Calculated properties

RPA@r2SCAN run on VMn (space group #74) finished: enthalpy of formation = -0.2 eV per atom
HSE06 run on InAl6P7 (space group R3m), -1% uniaxial strain along [11-20] finished: computed band-gap energy = 1.6 eV
MACE-MPA-0+D3(BJ) (machine-learned potential) run on SrCaBi4O8 (space group #8) (remark: without LO-TO splitting) finished: maximum zone-center phonon frequency (no LO-TO splitting) = 652 1/cm
MS-PBEl run on ScTiMn4 (space group #216), moments aligned ↑↑↓↓ (remark: doubtful: it includes the strain energy of another functional's geometry) finished: energy difference ΔE with respect to the FM-initialised solution = -1.188 meV per Mn atom
LDA run on Nb4MnRu (space group #51) (remark: doubtful: it includes the strain energy of another functional's geometry) finished: relative energy E_rel (reference: Pmmn ordering) = 4.050 meV atom⁻¹
MS1 run on Ti4MgSiC2 (space group P-6m2) finished: computed band-gap energy = 0.0 eV
r2SCAN run on TiNb6 (space group #139) finished: density = 8.048 g cm⁻³, avg. NN distance rNN = 2.840 Å, lattice parameter along the a axis = 3.294 Å, length of lattice vector c = 23.02 Å, mean distance between the titanium site and the 8 closest atoms = 2.862 Å
RPA@r2SCAN run on ScRu2Sb2 (space group #139) finished: enthalpy of formation = -0.2 eV per atom
MACE-MPA-0 (machine-learned potential) run on MnCoPd2Ge8 (space group #107) (remark: not the ground state) finished: lowest optical-branch frequency at the BZ center (negative for an imaginary mode) = -71.39 1/cm
r2SCAN run on U2IrC2 (space group #139) (remark: doubtful) finished: enthalpy of formation = -0.5 eV per atom
WC run on LiSnNO (space group #59) finished: computed band-gap energy = 1.1 eV
r2SCAN+rVV10 run on InGeTe3 (space group #162), under biaxial strain of +1% in the (0001) plane finished: lattice parameter along the a axis = 7.223 Å, length of lattice vector c = 7.168 Å, density = 5.847 g cm⁻³, avg. NN distance rNN = 2.640 Å, distance from tellurium to the closest atom in its first coordination shell = 2.588 Å, longest center-to-vertex distance in the Te coordination polyhedron = 2.588 Å
MACE-MPA-0 (machine-learned potential) run on VNiSi3 (space group P2/m) finished: incompressibility = 112 GPa
MS0 run on ZrTiCrC (space group P-6m2) (remark: doubtful: it includes the strain energy of another functional's geometry) finished: enthalpy of formation = 0.0 eV per atom
mBJ run on Sc2InGaO6 (space group #146) (remark: doubtful) finished: direction-averaged hole mass mh (harmonic mean) = 2.646 m_e
PBEsol run on hematite (Fe2O3), at p = 10 GPa finished: density of states within about 0.2 eV of the Fermi energy = 0.754 states/eV per atom, spin polarization around the Fermi energy = -99.48 %, maximum local spin moment = 0.931 μ_B [experiment: Fe2O3 (α, corundum, R-3c) at ambient pressure: ordered moment = 5 μB (for Fe)]